N on O's site in α-quartz SiO2 (P3221) (charge +1, spin 1, about C1 symmetry, nucleus: O with 2 Si at 1.58 to 1.63 Å, 2.66 Å from the atom with the most spin) was studied in PBEsol on HSE06 geometries (remark: HSE06, which gave the structure, may spread the hole too far), where its isotropic ¹⁷O hyperfine coupling a equals -3.17 MHz, its axial ¹⁷O hyperfine coupling b (A∥ = a + 2b) equals -3.58 MHz, its quadrupole coupling eQVzz/h of ¹⁷O equals -4.58 MHz and its net spin on the atom (in its Voronoi cell) equals 0.046 electrons.
A substitutional P impurity at the Al site in sapphire (alumina) (charge -3, spin 1/2, about C1 symmetry, nucleus: O with 4 Al at 1.79 to 2.02 Å, 2.78 Å from the atom with the most spin) was studied in DD-PBE0 on HSE06 geometries (remark: this charge is never the stable one), where its isotropic ¹⁷O hyperfine coupling a equals -25.4 MHz, its axial ¹⁷O hyperfine coupling b (A∥ = a + 2b) equals -4.92 MHz, its quadrupole coupling eQVzz/h of ¹⁷O equals 2.65 MHz and its net spin on the atom (in its Voronoi cell) equals 0.035 electrons.